Simulation summary

bixbyite In2O3, Si_{In}–Mo_{In} center, charge +2, spin 1, on the In site with 6 O at a mean 2.19 Å and the In site with 6 O at a mean 2.19 Å, about C1 symmetry, nucleus: In with 6 O at 2.13 to 2.29 Å, 3.34 Å from the atom with the most spin by HSE06 (remark: the isotropic part lacks core polarization) → smallest-magnitude principal value of the ¹¹⁵In hyperfine tensor 113 MHz, ¹¹⁵In A-tensor principal component (middle in magnitude) 113 MHz, principal ¹¹⁵In hyperfine coupling constant of largest magnitude 120 MHz